According to scalar-relativistic r²SCAN, a pair of neutral Be and Sn atoms in vacuum (putative electronic ground state) has a splitting between the two lowest-energy electron configurations found (R = 0.2 Å) of 0.59 eV, a splitting between the two lowest-energy electron configurations found (R = 0.25 Å) of 0.01 eV, a splitting between the two lowest-energy electron configurations found (R = 0.3 Å) of 0.75 eV, a splitting between the two lowest-energy electron configurations found (R = 0.5 Å) of 0.70 eV, a splitting between the two lowest-energy electron configurations found (R = 0.6 Å) of 0.26 eV and a splitting between the two lowest-energy electron configurations found (R = 0.7 Å) of 0.07 eV.
At the scalar-relativistic r²SCAN level, a pair of neutral Mn and Re atoms in vacuum (putative electronic ground state) shows a splitting between the two lowest-energy electron configurations found (R = 0.8 Å) of 0.75 eV, a splitting between the two lowest-energy electron configurations found (R = 0.9 Å) of 0.63 eV, a splitting between the two lowest-energy electron configurations found (R = 1 Å) of 0.29 eV, a splitting between the two lowest-energy electron configurations found (R = 1.1 Å) of 0.02 eV, a splitting between the two lowest-energy electron configurations found (R = 1.3 Å) of 0.01 eV and a splitting between the two lowest-energy electron configurations found (R = 1.4 Å) of 0.04 eV.
According to scalar-relativistic r²SCAN, a pair of neutral He and Zr atoms in vacuum (putative electronic ground state) has a splitting between the two lowest-energy electron configurations found (R = 0.35 Å) of 0.90 eV, a splitting between the two lowest-energy electron configurations found (R = 0.4 Å) of 0.86 eV, a splitting between the two lowest-energy electron configurations found (R = 0.45 Å) of 0.82 eV, a splitting between the two lowest-energy electron configurations found (R = 0.5 Å) of 0.53 eV, a splitting between the two lowest-energy electron configurations found (R = 0.6 Å) of 0.09 eV and a splitting between the two lowest-energy electron configurations found (R = 0.7 Å) of 0.18 eV.
According to scalar-relativistic r²SCAN, a pair of neutral Br and Tc atoms in vacuum (putative electronic ground state) has a splitting between the two lowest-energy electron configurations found (R = 1.8 Å) of 0.28 eV, a splitting between the two lowest-energy electron configurations found (R = 2 Å) of 0.26 eV and a splitting between the two lowest-energy electron configurations found (R = 2.2 Å) of 0.06 eV.
At the scalar-relativistic r²SCAN level, a pair of neutral As and Ta atoms in vacuum (putative electronic ground state) shows a splitting between the two lowest-energy electron configurations found (R = 1.5 Å) of 0.13 eV, a splitting between the two lowest-energy electron configurations found (R = 1.6 Å) of 0.01 eV, a splitting between the two lowest-energy electron configurations found (R = 1.8 Å) of 0.05 eV, a splitting between the two lowest-energy electron configurations found (R = 2 Å) of 0.01 eV and a splitting between the two lowest-energy electron configurations found (R = 2.2 Å) of 0.05 eV.
According to scalar-relativistic r²SCAN, a pair of neutral Ga and Pb atoms in vacuum (putative electronic ground state) has a splitting between the two lowest-energy electron configurations found (R = 0.35 Å) of 0.01 eV, a splitting between the two lowest-energy electron configurations found (R = 0.45 Å) of 0.61 eV, a splitting between the two lowest-energy electron configurations found (R = 0.5 Å) of 0.16 eV, a splitting between the two lowest-energy electron configurations found (R = 0.6 Å) of 0.74 eV, a splitting between the two lowest-energy electron configurations found (R = 1 Å) of 0.46 eV and a splitting between the two lowest-energy electron configurations found (R = 1.1 Å) of 0.54 eV.
According to scalar-relativistic r²SCAN, a pair of neutral Zr and Re atoms in vacuum (putative electronic ground state) has a splitting between the two lowest-energy electron configurations found (R = 0.8 Å) of 0.99 eV, a splitting between the two lowest-energy electron configurations found (R = 1.8 Å) of 0.01 eV and a splitting between the two lowest-energy electron configurations found (R = 2 Å) of 0.93 eV.
At the scalar-relativistic r²SCAN level, a pair of neutral Cr and Bi atoms in vacuum (putative electronic ground state) shows a splitting between the two lowest-energy electron configurations found (R = 1.2 Å) of 0.02 eV, a splitting between the two lowest-energy electron configurations found (R = 1.3 Å) of 0.43 eV, a splitting between the two lowest-energy electron configurations found (R = 1.4 Å) of 0.05 eV, a splitting between the two lowest-energy electron configurations found (R = 1.5 Å) of 0.20 eV, a splitting between the two lowest-energy electron configurations found (R = 1.6 Å) of 0.03 eV and a splitting between the two lowest-energy electron configurations found (R = 1.8 Å) of 0.57 eV.